Simulation summary

formula; space group; system; theory; remark; surface energy per unit area [J/m^2]
Sb₈Te₃(011̄5) slab; R3̄m; -; r2SCAN+rVV10; -; 0.48
MgIn2O4; Imma; (110) surface; r²SCAN; may be polar; 1.80
Sc₂Ti₂N₃(101̄7) slab; R3̄m; -; r²SCAN; -; 1.51
Ti₃Cu₄(1 0 7) slab; I4/mmm; -; r²SCAN; -; 2.16